DFT results

MVS predicts that CsTlGeCl5Br (Imm2) has a hole mass (harmonic mean over directions) of 1.400 m_e.
optB88-vdW predicts that Zr4Se3S5 (Cm) has a hole mass (harmonic mean over directions) of 0.292 m_e.
DFT (r2SCAN) predicts that I4BrCl (P1) has a hole mass (harmonic mean over directions) of 2.273 m_e.
TASK gives Cd5HgTe6 (P3m1) a hole mass (harmonic mean over directions) of 0.253 m_e.
PBEsol+D3 gives Rb3SbF6 (R3) (remark: doubtful) a hole mass (harmonic mean over directions) of 5.601 m_e.
DFT (PBEsol) gives K2Ca2BiAs (P4mm) (remark: doubtful) a hole mass (harmonic mean over directions) of 1.812 m_e.
r2SCAN+SOC gives Cs2Cd2SPo2 (C2/m) a hole mass (harmonic mean over directions) of 0.302 m_e.
DFT (LDA) gives In2GaAl3Sb6 (P-4m2) a hole mass (harmonic mean over directions) of 0.097 m_e.
DFT (LDA) predicts that Sc2In3GaN6 (C2/m) has a hole mass (harmonic mean over directions) of 0.594 m_e.
MS1 gives FrAlS2 (C2/c) a hole mass (harmonic mean over directions) of 2.220 m_e.
DFT (PBEsol) gives TlCu3S2 (P-3m1) a hole mass (harmonic mean over directions) of 0.688 m_e, a shear modulus (Hill average) of 11.77 GPa, a Young's modulus (Hill average) of 30.10 GPa, an elastic constant C11 of 55.01 GPa and an elastic constant C12 of 21.12 GPa.
r2SCAN+D3(BJ)-ATM gives Ag2HgSiS3Te (Cm) a hole mass (harmonic mean over directions) of 0.727 m_e.